First-principles data

## bare Pt(111) surface, reaction HfCpCl3 → Hf(C5H5)Cl2* + Cl* (HfCpCl3 = trichloro(cyclopentadienyl)hafnium), 1.07 nm² supercell, gas pressure 10 Pa
transition-state theory on optB88-vdW//r2SCAN+rVV10 results
remark: r2SCAN+rVV10 missed its lab check on sticking probabilities; its electronic state is in doubt
decadic logarithm of the rate coefficient in s⁻¹ for reaction out of the adsorbed state at 250 °C: 10.7

## amorphous In-Zn oxide (In:Zn = 1:5), O atom (bonded to 1 In and 3 Zn; 3.99 Å from the defect) at an O vacancy holding one H (charge -1; as H on metal; the missing O was bonded to 4 Zn; nearest metals Zn at 1.8 Å, Zn at 1.9 Å, Zn at 2.2 Å, Zn at 2.8 Å and Zn at 3.4 Å)
LAK on r2SCAN geometries results
remark: such values missed their lab check; a learned potential made the glass; it may ionize in a larger cell; metals trap two of the electrons, and in HSE06 such forms are almost never as stable as charge +1; the sign means little, as η is near 1
¹⁷O NMR quadrupolar coupling parameter C_Q: 2.24 MHz

## first transition state in the aqueous cleavage of the Ge-Si bond of Ge(OSiH3)(SiH3)2-SiH3 (a cluster model of SiGe under its native oxide) by OH⁻, 3 further explicit waters, etchant at 1 mol/L, associative path; at this point: Ge-O forms and H transfer
ωB97M-V/SMD//B3LYP-D4 results
Ge–Si(leaving group) Wiberg bond index: 0.96
IAO atomic charge at the Ge centre: 0.31 e
partial charge on the leaving silicon from intrinsic atomic orbital analysis: 0.43 e
Wiberg bond index of the forming Ge–O bond: 0.12

## atomic O adsorbed on hydroxylated anatase TiO2(001), with 4.7 terminal OH per nm², coverage of 0.78 nm⁻²
r2SCAN+rVV10 results
remark: the real surface's reconstruction is left out; a bond of the surface opens
E_def(surface): 1.98 eV
interaction energy between the distorted adsorbate and distorted surface: -4.04 eV
nonlocal correlation contribution to the adsorption energy (dispersion): -0.14 eV
adsorption-induced change in zero-point energy: 0.09 eV
highest adsorbate harmonic frequency: 915 1/cm

## amorphous SiO2 with 4.1 OH per nm², reaction [C4H9O3P]H* + Hf(NMe2)4 → [C4H9O3P]Hf(NMe2)3* + HNMe2 (Hf(NMe2)4 = tetrakis(dimethylamido)hafnium) at a full inhibitor layer of butylphosphonic acid (bound by BuPO3H2 + OH* → PC4H10O3* + H2O; 3.4 per nm²), 1.45 nm² cell
optB88-vdW//r2SCAN+rVV10 results
remark: not checked against measurements; one patch of a glass that a learned potential made; the slab has a lower form; the top may be a constrained point on the way into the layer
apparent activation energy relative to the separated reactants: -0.82 eV

## the gas-phase dissociative electron attachment e⁻ + FeCl(CO)2 → Fe(CO)2⁻ + Cl
ωB97M-V//ωB97X-D3(BJ) results
remark: not checked against measurements; a ground state's spin is unsure; spin-contaminated
E_th (thermochemical, 0 K): 3.41 eV

## aluminium (Fm3̄m, No. 225), free-standing (110) slab, 1.13 nm thick,, 8-layer slab
r²SCAN results
density of states at the Fermi level: 0.415 states/(eV atom)

## bare Ru(0001), reaction Ru(chd)(CO)3 → C9H7O3Ru* + H* (by C-H scission; Ru(chd)(CO)3 = tricarbonyl(1,3-cyclohexadiene)ruthenium) at a full inhibitor layer of ethanol (bound by EtOH → C2H5O* + ½ H2; 5.7 per nm²), 1.57 nm² cell
r2SCAN+rVV10 results
remark: an unconfirmed saddle; the inhibitors move aside, over an unknown barrier
reacting C–H bond distance at the saddle point: 1.84 Å
reacting H–Ru bond distance at the saddle point: 1.95 Å
reacting C–Ru bond distance at the saddle point: 3.34 Å